Calculated properties

When CsGaSe2 (space group C2) is calculated with r2SCAN, the effective mass of electrons is 0.32 m_0. When AgLaSSe₂Sr (space group No. 63) is calculated with PBEsol, the effective mass of electrons is 0.86 m_0. When Cl₂Cs₂I₂Sn (space group No. 139) is calculated with WC, the effective mass of electrons is 0.28 m_0. We ran PBEsol on Al₂As₆GaIn₃ (space group No. 25) and found that its effective mass of electrons is 0.03 m_0. When BeZnCd2SeTe3 (space group Amm2) is calculated with PBEsol, the effective mass of electrons is 0.10 m_0. We ran PBEsol on Y₂Se₃ (diyttrium triselenide) (space group No. 167) and found that its effective mass of electrons is 0.82 m_0. When Al₃Hg₃O₂SSb₃ (space group No. 8) is calculated with LDA (remark: doubtful: the gap is so narrow that the bands may be inverted), the effective mass of electrons is 0.19 m_0. When AsBBaS₄ (space group No. 12) is calculated with WC, the effective mass of electrons is 0.64 m_0.